First-principles data

crystal & symmetry & case & functional & result \\
\hline
β-lithium metagallate & - & (100)-oriented surface, film thickness 13.5 Å & DFT-HSE06 & IP 6.8 eV \\
Cd$_{2}$MgS$_{4}$Zn & P3m1 & - & DFT-PBEsol & theoretical minimum direct energy gap 1.464 eV \\